Ag₅ZnGa₂ (Immm, #71) was studied in r2SCAN, where its ρλ figure of merit along the worst transport axis equals 16.0 ×10⁻¹⁶ Ω m². Within r2SCAN, ScOs2 (P63/mmc) is found to have a ρλ figure of merit along the worst transport axis of 17.9 ×10⁻¹⁶ Ω m². Within r2SCAN, Ca6Au5Sb (Immm) is found to have a ρλ figure of merit along the worst transport axis of 28.8 ×10⁻¹⁶ Ω m². Within r2SCAN, Y₂FeNi₉ (Cmmm, #65) is found to have a ρλ figure of merit along the worst transport axis of 13.2 ×10⁻¹⁶ Ω m² and a transport spin polarization of 33 %. Within r2SCAN, BaPd₅Bi₃ (Cmcm, #63) is found to have a ρλ figure of merit along the worst transport axis of 38.1 ×10⁻¹⁶ Ω m². CoNi₄Rh₄ (I4/mmm, #139) was studied in r2SCAN, where its ρλ figure of merit along the worst transport axis equals 8.16 ×10⁻¹⁶ Ω m² and its transport spin polarization equals 39 %. SrPd₆In₆ (Immm, #71) was studied in r2SCAN, where its ρλ figure of merit along the worst transport axis equals 22.0 ×10⁻¹⁶ Ω m². Within r2SCAN, LaPd3B (P4mm) is found to have a ρλ figure of merit along the worst transport axis of 38.0 ×10⁻¹⁶ Ω m².